Simulation summary

monoclinic HfO2 (P21/c), Ni on Hf's site; G0W0@r2SCAN + r2SCAN relaxation energies (remark: less sure for a partly filled d or f shell; the host's gap may be too narrow; not converged with the cell's size; not checked against measurements); E(1-/0) - E<sub>VBM</sub>: 1.61 eV